formula, symmetry, system, method, remark, ¹¹⁵In hyperfine A-tensor eigenvalue with the smallest absolute value [MHz], intermediate-magnitude principal value of the ¹¹⁵In hyperfine tensor [MHz], largest-magnitude principal component of the indium-115 hyperfine interaction [MHz]
bixbyite In2O3, Ia-3, "Ga on In's site next to Mg on In's site, charge 0, spin 1/2, on the In site with 6 O at a mean 2.18 Å and the In site with 6 O at a mean 2.19 Å, about C1 symmetry, nucleus: In with 6 O at 2.13 to 2.29 Å, 4.7 Å from the atom with the most spin", HSE06 hybrid DFT, "a lower, rearranged state exists; the isotropic part lacks core polarization", -57.8, -65.2, -65.7